First-principles data

formula & space group & case & method & remark & result \\
\hline
MgZnPt₃Si & No. 160 & - & PBEsol & - & average DOS within approximately ±0.4 eV of the Fermi level 0.252 states/eV per atom; enthalpy of mixing ΔH_mix from the R3̄m end members Mg₂Pt₃Si and Zn₂Pt₃Si -14.59 meV/atom \\
Nb2CuCS2 & P3m1 & Sn substituting for Nb (3-fold site), 1 in 8 & PBEsol & - & average DOS within approximately ±0.4 eV of the Fermi level 0.281 states/eV per atom \\
CaMgAu₂ & No. 123 & neutral Mg_Ca, 32-atom cell & r2SCAN & - & average DOS within approximately ±0.4 eV of the Fermi level 0.367 states/eV per atom \\
Ga3N2P & P3m1 & - & r²SCAN+D3(BJ) & - & average DOS within approximately ±0.4 eV of the Fermi level 0.052 states/eV per atom \\
Au12CuIn3 & P4/mmm & neutral In vacancy (site 2 of 2), 32-atom cell & r2SCAN & - & average DOS within approximately ±0.4 eV of the Fermi level 0.294 states/eV per atom \\
corundum-type Ti2O3 & R-3c & Cr substituting for Ti, 12.5% Cr & r²SCAN+rVV10 & doubtful: the cells may be in different spin or electronic states, so their differences needn't come from the stated change & average DOS within approximately ±0.4 eV of the Fermi level 0.431 states/eV per atom \\
Mg3ZrPt2 & Pmc21 & neutral Mg vacancy (next to 6 Mg, 4 Pt and 2 Zr), 24-atom cell & PBEsol & - & average DOS within approximately ±0.4 eV of the Fermi level 0.541 states/eV per atom \\
Ca₂MgCu₃Sn₄ & No. 21 & Li_Ca, 1 in 6 & HSE06 & doubtful: this method may have relaxed the cell to another structure than the given one & average DOS within approximately ±0.4 eV of the Fermi level 0.289 states/eV per atom \\
Hf3Zr3GeSi2 & P-62m & - & WC & - & average DOS within approximately ±0.4 eV of the Fermi level 0.681 states/eV per atom \\
Pd₅AuAs & No. 123 & Pt_Pd (11-fold site), 1 in 20 & PBEsol & - & average DOS within approximately ±0.4 eV of the Fermi level 0.553 states/eV per atom \\
CrB-type TaB & - & Zr_Ta, 1 in 14 & HSE06 & - & average DOS within approximately ±0.4 eV of the Fermi level 0.157 states/eV per atom \\
Ca₂Au₃Ag & No. 69 & - & PBEsol & - & average DOS within approximately ±0.4 eV of the Fermi level 0.350 states/eV per atom \\
YRuIn₃ & No. 221 & neutral Inᵢ, 30-atom cell & SG4 & - & average DOS within approximately ±0.4 eV of the Fermi level 0.399 states/eV per atom \\
Nb₇V & No. 139 & - & BEEF-vdW & - & average DOS within approximately ±0.4 eV of the Fermi level 1.508 states/eV per atom \\
YRh₂NiB & No. 10 & C_B, 1 in 6 & r²SCAN+rVV10 & - & average DOS within approximately ±0.4 eV of the Fermi level 0.288 states/eV per atom \\
ZrCoSi & No. 62 & Ge_Si, 25% Ge & MVS & - & average DOS within approximately ±0.4 eV of the Fermi level 0.689 states/eV per atom \\
MnFe₂Pt₂Ni₅ & No. 123 & Au_Ni (next to 4 Fe, 4 Ni and 4 Pt), 20% Au & PBEsol & - & average DOS within approximately ±0.4 eV of the Fermi level 1.188 states/eV per atom; spin polarization around the Fermi energy -25.81 %; total magnetization of the cell 11.31 μB; maximum spin magnetic moment on a single atom 3.199 μB \\
Ba₃ScFe₂O₉ & No. 164 & neutral Sc_Ba (site 2 of 2), 30-atom cell & r²SCAN+rVV10 & - & average DOS within approximately ±0.4 eV of the Fermi level 0.107 states/eV per atom; spin polarization around the Fermi energy 66.84 %; total magnetization of the cell 15 μB; maximum spin magnetic moment on a single atom 3.870 μB \\
TaMoS3Se & P3m1 & neutral Mo-on-S antisite (site 3 of 6), 36-atom cell & r²SCAN+rVV10 & - & average DOS within approximately ±0.4 eV of the Fermi level 0.370 states/eV per atom \\
CsCl-type IrAl & - & - & mBEEF & - & average DOS within approximately ±0.4 eV of the Fermi level 0.326 states/eV per atom \\
CaPt₃B & No. 187 & Ga_B, 1 in 6 & r2SCAN & - & average DOS within approximately ±0.4 eV of the Fermi level 0.238 states/eV per atom \\
Sc₄RuAg & No. 123 & Pt_Ru, 1 in 4 & r²SCAN+SOC & - & average DOS within approximately ±0.4 eV of the Fermi level 1.168 states/eV per atom \\
Au4In3Sb & Pmm2 & Hg substituting for Au (next to 2 Au, 3 In and 4 Sb), 12.5% Hg & WC & doubtful & average DOS within approximately ±0.4 eV of the Fermi level 0.375 states/eV per atom \\
CaLa₅S₈ & No. 82 & Gd_La (site 1 of 2), 1 in 10 & PBEsol & - & average DOS within approximately ±0.4 eV of the Fermi level 0.695 states/eV per atom; spin polarization around the Fermi energy -29.34 %; total magnetization of the cell 6.613 μB; maximum spin magnetic moment on a single atom 6.812 μB \\
ordered TaWS₀.₅Se₃.₅ & No. 156 & neutral V_Ta (site 1 of 2), 48-atom cell & optB88-vdW & - & average DOS within approximately ±0.4 eV of the Fermi level 0.327 states/eV per atom \\
Rh₅NiIn₆ & No. 10 & neutral V_Rh (site 2 of 3), 24-atom cell & HSE06 & - & average DOS within approximately ±0.4 eV of the Fermi level 0.332 states/eV per atom \\
La₆CoZn₂ & No. 189 & Cd_Zn, 1 in 6 & WC & - & average DOS within approximately ±0.4 eV of the Fermi level 1.220 states/eV per atom \\
MgRhCo2C & P4/mmm & - & LDA & - & average DOS within approximately ±0.4 eV of the Fermi level 0.956 states/eV per atom; spin polarization around the Fermi energy -16.26 %; maximum spin magnetic moment on a single atom 0.227 μB \\
SnZnGe2O6 & R3 & - & r²SCAN-L & - & average DOS within approximately ±0.4 eV of the Fermi level 0.123 states/eV per atom \\
TaW₇ & No. 200 & - & r2SCAN & doubtful & average DOS within approximately ±0.4 eV of the Fermi level 0.465 states/eV per atom \\
Ca₂Pd₂Ag & No. 12 & Cu_Ag, 1 in 6 & vdW-DF2 & - & average DOS within approximately ±0.4 eV of the Fermi level 0.349 states/eV per atom \\
YPd5Si & P4/mmm & neutral Si-on-Pd antisite (11-fold site), 28-atom cell & LDA & - & average DOS within approximately ±0.4 eV of the Fermi level 0.299 states/eV per atom \\